DFT results

Calculations on Sr3LiAu2Sn3 (R32) with hybrid DFT (HSE06) yield a cell volume per atom of 27 Å³ per atom.
With DFT (PBEsol), we obtain for Sc2MnCo3 (P-3m1, trigonal) a cell volume per atom of 13 Å³ per atom.